Neutral Li on the Mo site (Li_Mo) in layered MoLiO₂ (R3̄m, No. 166) (28-atom supercell, elemental reference states) was studied in optB88-vdW (remark: doubtful: it includes the strain energy of another functional's geometry), where its E_f equals -2.7 eV.
A (100)-oriented slab of CoMnBaP₂ (slab thickness of about 8 Å) was studied in r2SCAN (remark: doubtful), where its mean density of states in a window of roughly ±0.2 eV centred on E_F equals 0.315 states/eV per atom, its spin polarization ratio near the Fermi energy equals 11.98 % and its largest atomic spin magnetic moment equals 3.518 μB.
Within PET-OMAD-S (machine-learned potential), W₂NbTa₃Hf₂Si₄ (Pm, No. 6) is found to have a shear modulus (VRH average) of 87.97 GPa, an E_VRH of 227.8 GPa, a maximum zone-centre vibrational frequency of the computational cell of 396.5 cm-1, an excess enthalpy over a mechanical mixture of Fmm2 HfTa₂WSi₂ and Fmm2 HfNb₂WSi₂ of -0.022 meV per atom, a Voigt-Reuss-Hill Poisson ratio ν_VRH of 0.295 and a speed of sound (longitudinal, polycrystalline) of 4.863 km s⁻¹.
Within PBEsol, substitutional In on the Al site (In_Al) (site 1 of 2) in Al₃Ir (Pnma, No. 62) (1 in every 24 substituted) is found to have a mean density of states in a window of roughly ±0.4 eV centred on E_F of 0.276 states/eV per atom.